Within PBEsol, PbHgAg2Te4 in I-42m is found to have a K0 of 43 GPa.
Within PET-OMAD-S (machine-learned potential), AlGaAsSb in P3m1 is found to have a K0 of 55 GPa.
Within PBEsol, MgAs4 in P21/c is found to have a K0 of 49 GPa.
BaMgO2 in Pnma was studied in PBEsol, where its K0 equals 95 GPa.
Within PBEsol, NbTaAgLiO6 in R3 is found to have a K0 of 131 GPa.
ZnAu2Pt in P4/mmm was studied in PBEsol, where its K0 equals 190 GPa.
In5P4As in Imm2 was studied in PBEsol, where its K0 equals 64 GPa.
Within PBEsol, Rh3PdBi8 in C2/m is found to have a K0 of 61 GPa.